CaSr₂ (space group Cm, #8) by r2SCAN → orbital-resolved DOS at EF for Sr 4d (eV⁻¹ per Sr atom) 0.31, orbital-resolved DOS at EF for Ca 3d (eV⁻¹ per Ca atom) 0.20
CaCu5-type Co₅Gd by r2SCAN → orbital-resolved DOS at EF for Gd 5d (eV⁻¹ per Gd atom) 0.37, orbital-resolved DOS at EF for Gd 4f (eV⁻¹ per Gd atom) 0.017, orbital-resolved DOS at EF for Co 3d (eV⁻¹ per Co atom) 0.85
Ba3Cu (space group Cmcm) by r²SCAN+rVV10 → orbital-resolved DOS at EF for Ba 5d (eV⁻¹ per Ba atom) 0.59, orbital-resolved DOS at EF for Cu 3d (eV⁻¹ per Cu atom) 0.031
Sc₂N (space group R-3m, #166) by r2SCAN → orbital-resolved DOS at EF for Sc 3d (eV⁻¹ per Sc atom) 0.75, orbital-resolved DOS at EF for N 2p (eV⁻¹ per N atom) 0.029
Rh₂SrO₄ (space group I4₁, #80) by r2SCAN → orbital-resolved DOS at EF for Sr 4d (eV⁻¹ per Sr atom) 0.040, orbital-resolved DOS at EF for Rh 4d (eV⁻¹ per Rh atom) 0.69, orbital-resolved DOS at EF for O 2p (eV⁻¹ per O atom) 0.19
Ba₄Se₃ (space group R-3m, #166) by r²SCAN+rVV10 → orbital-resolved DOS at EF for Ba 5d (eV⁻¹ per Ba atom) 0.39, orbital-resolved DOS at EF for Se 4p (eV⁻¹ per Se atom) 0.020
Ni₁₃Cr₃ (space group Amm2, #38) by r2SCAN → orbital-resolved DOS at EF for Cr 3d (eV⁻¹ per Cr atom) 0.94, orbital-resolved DOS at EF for Ni 3d (eV⁻¹ per Ni atom) 1.05
IrBa₆N (space group C2/m, #12) by r²SCAN+rVV10 → orbital-resolved DOS at EF for Ba 5d (eV⁻¹ per Ba atom) 0.50, orbital-resolved DOS at EF for Ir 5d (eV⁻¹ per Ir atom) 0.051, orbital-resolved DOS at EF for N 2p (eV⁻¹ per N atom) 0.23